amorphous SiO2 (4.1 OH/nm²), etch step (*O)2Si(OH)2 + HF(g) + NH3(g) → (*O)SiF(OH)2 + *OH + NH3(g) (HF breaking the Si-O back bond, with NH3 as the proton's relay), at a site where one Si atom starts bonded to O at 1.60, O at 1.63, O at 1.64, O at 1.64 Å, 1.45 nm² cell | RPBE//r2SCAN+rVV10 (remark: not checked against measurements; a proton is already shared or passed in the adsorbed state; one patch of a glass that a learned potential made; one site of one small amorphous model; the surface is metastable, as it has a lower form) | total binding energy of the two co-adsorbed molecules before reaction (negative if bound) -1.20 eV
one Cd atom on a perfect, vacancy-free 1T-PtS2 ML sheet (freestanding) | r2SCAN+rVV10 (remark: this method missed its lab check; may not be converged) | E_b at the lowest-energy site, relative to the free atom (positive = bound) 0.31 eV | ΔE at the most stable site vs. bulk Cd 1.02 eV
zircon (ZrSiO4), Cr dopant on a Zr site | r2SCAN with HSE06 band edges (remark: a further charge may be stable; this method missed its lab check) | lower end of the stable charge-state range -2 e
clean GaN(10-10) apart from one Mg atom occupying the nearest like top-layer site not bonded to the site, reaction CH3* + H* → CH4(g) (recombinative desorption) at two bonded surface atoms (Ga-CH3 and N-H), 1.32 nm² cell | transition-state theory on rev-vdW-DF2//r2SCAN+rVV10 (remark: r2SCAN+rVV10 missed its lab check on barriers) | log10 of the rate coefficient for crossing the barrier, in s⁻¹, at 700 °C 2.2 | log10 of the rate coefficient for crossing the barrier, in s⁻¹, at 900 °C 4.1 | log10 of the rate coefficient for crossing the barrier, in s⁻¹, at 1100 °C 5.5
bare anatase TiO2(101), surface Ti atom (bonded to 5 O and H; 0.8 Å below the adsorbate-free surface's top heavy atom) beside intact adsorbed SiHMe3, coverage 0.86 per nm² | r2SCAN+rVV10 | minimum Ti–O bond length 1.81 angstrom | longest Ti-O bond distance 2.04 angstrom | internuclear distance of the titanium-hydrogen bond 2.08 angstrom
bare (110) face of In0.5Ga0.5As, surface Ga atom (bonded to 3 As, and to O of the adsorbate; 0.6 Å below the adsorbate-free surface's top heavy atom) beside intact adsorbed acetic acid, coverage 0.69 per nm² | r2SCAN+rVV10 (remark: the alloy is an ordered stand-in) | internuclear distance of the gallium-arsenic bond 2.46 angstrom | substrate–adsorbate bond distance d(Ga–O) 2.04 angstrom
amorphous phase of In-Ga-Zn-O with 3:1:1 cation stoichiometry, O atom (neighbours In at 2.12 Å (which has 5 O), In at 2.15 Å (5 O), In at 2.18 Å (6 O), In at 2.36 Å (6 O)), defect-free, quenched sample 5, 1 eV broadening, energy scale calibrated to ZnO's measured peak | r2SCAN with half a core hole (remark: not checked against measurements; a learned potential made the glass) | O K-edge XAS peak cross-section (1st of 3 peaks) 1.28 Mb | O K-edge XANES peak height (absolute cross section, 2nd of 3 peaks) 0.82 Mb | absolute height of the 3rd of 3 oxygen K-edge absorption peaks 0.43 Mb
CH2OH on Br/Mo(321) at an Br precoverage of 6.3 atoms/nm², 1.11 nm² cell | optB88-vdW//rev-vdW-DF2 (remark: the same calculation in rev-vdW-DF2 missed its lab check on clean surfaces; the layer rearranges into a higher form than its reference, and a lower one may exist) | reaction energy to form it from the gases CH4, H2O and H2 1.13 eV | ΔΔE_ads vs. clean surface (positive = weaker binding) 0.84 eV
reaction of Pt(CH3)2(CO)2 with HI to form Pt(CH3)I(CO)2 and CH4 in the gas phase | transition-state theory with Eckart tunneling on ωB97M-V//ωB97X-D3(BJ) (remark: this method missed its lab check on rates) | base-10 logarithm of the high-pressure-limit probability of reaction per collision at 100 °C -13.2 | base-10 logarithm of the high-pressure-limit probability of reaction per collision at 200 °C -11.3 | base-10 logarithm of the high-pressure-limit probability of reaction per collision at 300 °C -10.1 | base-10 logarithm of the high-pressure-limit probability of reaction per collision at 400 °C -9.2
Ru2Si (space group Pnma, #62), one excess Ru atom, having taken the site of one Si, which it pushed off | r2SCAN + dilute-defect thermodynamics (remark: not checked against measurements; may depend on the cell's size) | low-T effective defect formation energy, E_f^eff, for the on-stoichiometry crystal 3.62 eV
F/a-HfO2 at 6.7 F atoms nm⁻², Hf atom (bonded to 4 Cl, and to 2 F of the surface) of intact adsorbed HfCl4, coverage 0.84 per nm² | HSE06 ΔSCF on r2SCAN+rVV10 geometries (remark: not checked against measurements; one small patch, and a learned potential made the glass; the surface is metastable, as it has a lower form; a bond of the surface opens; less sure for a transition metal in a compound) | Hf 4f7/2 binding energy shift relative to Hf bonded to 4 Cl in gas-phase HfCl4 -1.34 eV
HF/HCl-driven aqueous cleavage of the Si-N bond in the SiO_xN_y model cluster Si(OSiH3)(NH2)2-NHSiH3, 3 further explicit waters, etchant at 1 mol/L, its parts already together, associative path | LC-ωPBE-D3(BJ)/SMD//B3LYP-D4 (remark: this method missed its lab check) | Gibbs energy change ΔG for forming the prereaction complex from the separated reactants at 25 °C -32.3 kJ mol⁻¹ | ΔG_TS1 vs. isolated reactants (Si–F bond making plus 4 H transfers, T = 25 °C) -9.4 kJ mol⁻¹ | free energy of intermediate 1 (adduct) at 25 °C with respect to the separated reactants -95.2 kJ mol⁻¹ | relative free energy of TS2 at 25 °C (Si-O bond formation, separated reactants taken as zero) -63.6 kJ mol⁻¹ | G_rel of intermediate 2 (adduct, 25 °C, reference: reactants at infinite separation) -99.2 kJ mol⁻¹ | relative free energy of TS3 (3 H transfers, 25 °C, isolated reactants = 0) -71.4 kJ mol⁻¹
zinc-blende SiC, Co dopant on a Si site, 3C polytype, charge -1, spin 2, about D2d symmetry, nucleus: Co with 4 C at 1.99 Å, part of the defect and with the most spin | DD-PBE0 on HSE06 geometries (remark: transition-metal guests' couplings missed their lab check; the orbital term is left out, and may be large) | isotropic HFC a_iso for cobalt-59 -81.3 MHz | anisotropic ⁵⁹Co hyperfine parameter b (A∥ = a + 2b) 40.7 MHz
hexagonal GaN, Be-Zn pair (Be_i–Zn_Ga), charge +1, Cs symmetry, local vibrational mode: the 3rd highest of 7, in a phonon gap | HSE06 at r2SCAN's lattice (remark: its lab check passed, but had no case like this) | harmonic wavenumber ν̃ 516 1/cm
2% biaxially compressed free-standing ML 2H-WS2 containing one P_S defect | r2SCAN+rVV10 (remark: depends on the cell's size; a carrier spreads over the cell; not checked against measurements) | formation energy when neutral (from black P and α-S) 2.21 eV
ordered Hf0.5Zr0.5O2 (space group Cmmm, #65), interstitial Ti atom | HSE06 (remark: a lower state may be missing; less sure for a partly filled d or f shell; a charge may not be stable; the carriers may be the host's own; the host's gap may be too narrow; this method missed its lab check) | (2−/1−) defect level below the bottom of the conduction band 0.22 eV